We ran DFT-PBE on γ-titanium monoaluminide (space group P4/mmm) and found that its density of electronic states g(E) within roughly 0.4 eV on either side of the Fermi level is 0.893 states/eV per atom, its direction-averaged Drude plasma frequency is 4.843 eV, its ab-plane unscreened plasma frequency is 5.028 eV, its c-axis Drude plasma frequency is 4.449 eV, its ρ × λ (directional average) is 8.824 10⁻¹⁶ Ω m² and its in-plane ρλ product is 8.131 10⁻¹⁶ Ω m².
We ran DFT-PBE on Ti₂Sn intermetallic (space group P6₃/mmc) (remark: doubtful: the average over energy may be far from the value at the Fermi level itself, and can even change the other way) and found that its density of electronic states g(E) within roughly 0.4 eV on either side of the Fermi level is 0.900 states/eV per atom.
When Ga substituting for Nb in a sheet of NbMoSe4 (25% Ga) is calculated with DFT (LDA), the density of electronic states g(E) within roughly 0.4 eV on either side of the Fermi level is 0.480 states/eV per atom.
When a substitutional strontium impurity at the barium site (13-fold site) in Ba₅Si₃ (barium silicide) (space group P4/ncc) (1 in 20) is calculated with vdW-DF-cx, the density of electronic states g(E) within roughly 0.4 eV on either side of the Fermi level is 0.579 states/eV per atom.
We ran DFT (r2SCAN) on Co₂NiSi₆ (cobalt nickel silicide) (space group P-3m1) and found that its density of electronic states g(E) within roughly 0.4 eV on either side of the Fermi level is 0.215 states/eV per atom.
We ran RPBE on a neutral Au-on-Sn antisite in Au2In3Sn (space group R3m) (24-atom cell) (remark: doubtful) and found that its density of electronic states g(E) within roughly 0.4 eV on either side of the Fermi level is 0.335 states/eV per atom.
When a substitutional molybdenum impurity at the titanium site (site 1 of 3) in C1 N3 Nb1 Ti3 (space group R3m) (1 in 12) is calculated with DFT-PBEsol, the density of electronic states g(E) within roughly 0.4 eV on either side of the Fermi level is 0.357 states/eV per atom.
When NbWS2Te2 (space group P-6m2) is calculated with optB88-vdW (remark: doubtful), the density of electronic states g(E) within roughly 0.4 eV on either side of the Fermi level is 0.531 states/eV per atom.
When a substitutional nitrogen impurity at the oxygen site in copper(II) oxide (CuO) (space group P4₂/mmc) (25% N) is calculated with DFT (LDA), the density of electronic states g(E) within roughly 0.4 eV on either side of the Fermi level is 0.447 states/eV per atom.
When a substitutional bromine impurity at the tellurium site in ordered PtSSe₀.₅Te₀.₅ (space group Pm) (1 in 4) is calculated with PBE+D3(BJ), the density of electronic states g(E) within roughly 0.4 eV on either side of the Fermi level is 0.303 states/eV per atom.
We ran SCAN on HfNi₅ intermetallic (space group F-43m) (remark: doubtful) and found that its density of electronic states g(E) within roughly 0.4 eV on either side of the Fermi level is 0.976 states/eV per atom.
We ran DFT-PBEsol on a substitutional iron impurity at the copper site (site 3 of 3) in PtCu₅ intermetallic (space group P-3m1) (5% Fe) and found that its density of electronic states g(E) within roughly 0.4 eV on either side of the Fermi level is 0.466 states/eV per atom, its spin polarization near EF is -28.38 %, its M_tot per cell is 3.122 Bohr magnetons and its largest atomic spin magnetic moment is 2.764 Bohr magnetons.